Simulation summary

Formula & Space group & experiment & Functional & Remark & Energy of formation [eV per atom] \\
\hline
FeO6OsSr & P-31m & - & mBEEF & not the ground state; doubtful: it includes the strain energy of another functional's geometry & -1.64 \\
As4BCs6Ga & C2 & - & DFT (r2SCAN) & - & -0.56 \\
SiC & P3m1 & SiC (phase not stated): formation enthalpy -65.3 kJ/mol, or -0.338 eV/atom (298 K) & WC & - & -0.26 \\
Cd7MgSeTe7 & R3m & - & hybrid DFT (HSE06) & doubtful: it includes the strain energy of another functional's geometry & -0.66 \\
Ba3CaO8Rh2 & P-3m1 & - & MS-PBEl & doubtful: it includes the strain energy of another functional's geometry & -1.74 \\
Co6NiPd5 & Immm & - & PET-OMat-S (machine-learned potential) & doubtful: it relaxed to a cell whose proportions differ from the given one's by over 8% & 0.07 \\
Se2Ta & P21/c & - & hybrid DFT (HSE06) & doubtful: it includes the strain energy of another functional's geometry & -0.74 \\
CrH3Li3O3 & R3 & - & RPA@r²SCAN & doubtful: it includes the strain energy of another functional's geometry & -1.12 \\
CoCu4S7Sn2 & C2 & - & optB86b-vdW & not the ground state; doubtful: it includes the strain energy of another functional's geometry & -0.41 \\
TiInF6 & R-3m & - & optPBE-vdW & - & -2.95 \\
Au2Ta & Immm & - & vdW-DF-cx & doubtful: it includes the strain energy of another functional's geometry & -0.09 \\
Au4W & I4/mmm & - & SevenNet-l3i5 (machine-learned potential) & doubtful: it relaxed to a cell whose proportions differ from the given one's by over 8% & 0.27 \\